Calculated properties

Al2Ga2BP5 [R3m] (R3m order with 29% unlike pairs) was studied in DFT-r2SCAN, where its relative energy taking the R3m atomic ordering with 43% unlike-species pairs as zero equals 1.869 meV/atom.